Computed values

compound	symmetry	case	theory	result	measured
YbCo2	I41/amd	-	HSE	density of states within about 0.4 eV of the Fermi level 0.476 states/eV per atom; spin polarisation near the Fermi level -60.15 %; largest spin moment on one atom 1.792 μB	-
BiSn6Au3Sb2	No. 12	-	MVS	density of states within about 0.4 eV of the Fermi level 0.410 states/eV per atom	-
Pb3SiCl2	No. 12	-	r2SCAN+SOC	density of states within about 0.4 eV of the Fermi level 0.217 states/eV per atom	-
Ta4GeSi7	Pmm2	on the lattice of W4GeSi7	GGA-PBEsol	density of states within about 0.4 eV of the Fermi level 0.277 states/eV per atom	-
tellurium	No. 69	-	BEEF-vdW	density of states within about 0.4 eV of the Fermi level 0.726 states/eV per atom	-
cobalt(II) oxide	No. 36	-	AM05	density of states within about 0.4 eV of the Fermi level 0.971 states/eV per atom; largest spin moment on one atom 1.897 μB	CoO (NaCl type): ordered moment 3.8 μB (for Co, low temperature, type 2 structure, moment 11.5 deg from [001], neutron diffraction)
Sn2AuSb	No. 12	-	optB86b-vdW	density of states within about 0.4 eV of the Fermi level 0.456 states/eV per atom	-
CaCdCu4O6	Pmm2	-1.5% biaxial strain in the (100) plane	HSE12s	density of states within about 0.4 eV of the Fermi level 0.207 states/eV per atom; energy relative to the unstrained cell 2.094 meV/atom; mean in-plane stress, positive in tension -1.907 GPa	-
Ru3Co	No. 123	-	HSE	density of states within about 0.4 eV of the Fermi level 0.840 states/eV per atom	-
antiperovskite InLa3C	-	-	OFR2	density of states within about 0.4 eV of the Fermi level 0.730 states/eV per atom	-
InCuAuPt	No. 22	-	r²SCAN	density of states within about 0.4 eV of the Fermi level 0.309 states/eV per atom	-
PdNi3V8	No. 12	-	SG4	density of states within about 0.4 eV of the Fermi level 1.057 states/eV per atom; energy of mixing from V2Pd and V2Ni in the Fmmm structure 6.134 meV/atom	-
NiCo3Rh2Ti2	No. 69	-	GGA-PBEsol	density of states within about 0.4 eV of the Fermi level 1.187 states/eV per atom; shear modulus (Hill average) 128.0 GPa; Young's modulus (Hill average) 326.3 GPa; highest zone-centre vibration of the computed cell 293.4 cm⁻¹; energy of mixing from TiRhCo2 and TiRhNi2 in the P4/mmm structure 5.81 meV/atom; Poisson's ratio (Hill average) 0.275	-
AgPd3ZrHf	No. 44	-	HSE	density of states within about 0.4 eV of the Fermi level 0.317 states/eV per atom; energy of mixing from Hf2Pd3Ag and Zr2Pd3Ag in the P4mm structure 0.329 meV/atom	-
Pd8NbHf3	No. 71	-	r²SCAN	density of states within about 0.4 eV of the Fermi level 0.480 states/eV per atom	-
Sn4HfSe9Te	No. 156	-	optB88-vdW	density of states within about 0.4 eV of the Fermi level 0.121 states/eV per atom	-